Formula & Space group & Functional & Volume per atom [A^3/atom] \\
\hline
GaAlNAs & Pmn21 & HSE06 hybrid DFT & 15.6 \\